Computed values

Q: What does PET-OMAD-S (machine-learned potential) give for InGa3Al4N8 [Cm] (+0.5% uniaxial strain along [001])?
A: The cell volume per atom is 11.4 A^3/atom.

Task: estimate the GFN1-xTB (tight binding) result for tetragonal Al2 As3 Ga1 [I-4m2].
Answer: polycrystalline shear modulus in the Voigt-Reuss-Hill approximation 28.41 GPa, Young's modulus (Voigt–Reuss–Hill average) 74.15 GPa, Poisson's ratio νH in the Hill approximation 0.305, HV (empirical estimate) 4.290 GPa, polycrystalline P-wave velocity 4.854 km s⁻¹ and polycrystalline shear wave velocity 2.571 km s⁻¹

Q: What does PW91 give for FeCo3PdNi3 [P-4m2] (-1.2% uniaxial strain along [001])?
A: The mean density of states in a window of roughly ±0.2 eV centred on EF is 1.106 states/eV per atom, the spin polarization around the Fermi energy is -68.49 % and the max. atomic spin moment ms is 2.604 Bohr magnetons.

Task: estimate the GGA-PBE result for monoclinic Ge1 Ni1 Pt3 Si3 [Pm] (+1.6% (001) biaxial strain).
Answer: mean density of states in a window of roughly ±0.2 eV centred on EF 0.281 states/eV per atom, energy difference ΔE with respect to the unstrained lattice 5.180 meV atom⁻¹ and average in-plane normal stress (+ tensile, − compressive) 3.496 GPa

Task: estimate the GGA-PBE result for cubic C6 Ni21 Ti2 [Fm-3m].
Answer: E_f -0.01 eV per atom

Task: estimate the GGA-PBE result for trigonal C2 K2 Pt1 [P-3m1] ([11-20]–[1-100] shear strain: +3.6%) (remark: doubtful).
Answer: average electron effective mass 0.25 m0

Task: estimate the r²SCAN result for orthorhombic Al2 Cu1 Ti1 [Imm2] (+4.5% uniaxial strain parallel to [010]).
Answer: mean density of states in a window of roughly ±0.2 eV centred on EF 0.774 states/eV per atom and Fermi velocity averaged over the Fermi surface 3.720 10⁵ m/s

Task: estimate the rev-vdW-DF2 result for trigonal S1 Se3 Ta1 W1 [P3m1].
Answer: mean density of states in a window of roughly ±0.2 eV centred on EF 0.449 states/eV per atom

Q: What does GGA-PBEsol give for tetragonal ordered GaP0.5As0.5 [P-4m2] (constrained to the Al2PAs lattice)?
A: The Debye characteristic temperature from elastic data is 375.8 K.

Task: estimate the vdW-DF result for trigonal Co3 Cu3 Ni4 [P3m1] (-3% (0001) biaxial strain).
Answer: total magnetic moment per atom 0.64 μB per atom

Task: estimate the r²SCAN result for rhombohedral Hf1 Mg1 O6 Sc2 [R-3] (at 3 GPa).
Answer: calculated minimum vertical band gap 5.123 eV

Q: What does r²SCAN give for InAl2P2As [Imm2] (remark: doubtful)?
A: The harmonic mean of the directional hole effective masses is 0.537 m0.